DFT results

[r2SCAN on r2SCAN+rVV10 geometries] a free-standing (100) film of 8 cation layers cut from rock salt (Fm-3m) AlN, 2×2 cell, with 2 H2O taken up on each face per 32 Å² cell (remark: not checked against measurements; it may have no barrier to the lower form; only metastable): relative energy (bulk P63mc wurtzite plus free H₂O at 0 K set to zero) = 238.3 meV per cation